Calculated properties

[r2SCAN on HSE06 geometries] 2H-AlN, Na dopant on an Al site (Na_Al), charge -1, spin 1/2, about Cs symmetry, nucleus: N with 4 Al at 1.88 to 1.90 Å, 2.83 Å from the atom with the most spin, mean of 2 alike (remark: in a test radical the isotropic part was over 25% off the all-electron value): isotropic ¹⁴N hfcc = 4.43 MHz, axial part b of the ¹⁴N hyperfine interaction (A∥ = a_iso + 2b) = 2.94 MHz